Computed values

transition-state theory on optB88-vdW//r2SCAN+rVV10 predicts that tetrakis(dimethylamido)hafnium adsorbed on a full inhibitor layer of ethanol (bound by EtOH → C2H5O* + ½ H2; 5.9 per nm²) on bare Mo(110) surface (in-plane cell area 1.54 nm²) (remark: not checked against measurements; with estimated vibrations) has a 150 °C rate constant for desorption as the intact molecule, as log10(k/s⁻¹) of 10.1, a 250 °C rate constant for desorption as the intact molecule, as log10(k/s⁻¹) of 11.8 and a 350 °C rate constant for desorption as the intact molecule, as log10(k/s⁻¹) of 13.0.

transition-state theory on r2SCAN+rVV10 predicts that H2O adsorbed on a full inhibitor layer of acetic acid (bound by AcOH → C2H3O2* + ½ H2; 6.7 per nm²) on bare Cu(111) surface (in-plane cell area 1.48 nm²) (remark: this method missed its lab check on layers' densities and losses; includes a rearrangement of the surface) has a 150 °C rate constant for desorption as the intact molecule, as log10(k/s⁻¹) of 12.4.